compound & symmetry & method & result \\
\hline
CrOF$_{3}$ & #76 & r2SCAN+U and HSE06 & electronic dielectric constant 2.81; ionic permittivity 3.46; RI 1.67; birefringence 0.021; normal-incidence reflectance below the band gap 0.064; high-frequency polarizability α$_{∞}$ 5.28 Å³ per formula unit \\
ZnMg$_{2}$Sb$_{2}$ & #156 & r²SCAN & electronic dielectric constant 14.5; ionic permittivity 19.3; RI 3.81; birefringence 0.127; normal-incidence reflectance below the band gap 0.341; high-frequency polarizability α$_{∞}$ 24.1 Å³ per formula unit \\
lithium calcium uranium fluoride LiCaUF8 & I-4, no. 82 & r2SCAN+U and HSE06 & electronic dielectric constant 2.31; ionic permittivity 6.81; RI 1.52; birefringence 0.032; normal-incidence reflectance below the band gap 0.043; high-frequency polarizability α$_{∞}$ 10.8 Å³ per formula unit \\
Sr3CaHf4O12 & Pm & HSE & electronic dielectric constant 3.87; RI 1.97; birefringence 0.010; normal-incidence reflectance below the band gap 0.106; high-frequency polarizability α$_{∞}$ 31.3 Å³ per formula unit \\